crystal; space group; system; theory; d(H–Hf) at the defect (96-atom host supercell, 1 k-point) [Å]
HfZrO4; Pc; Y on Zr's site next to interstitial H, polar orthorhombic phase, Hf and Zr in alternate (001) planes, charge -2, C1 symmetry; PBEsol at r²SCAN's lattice; 2.023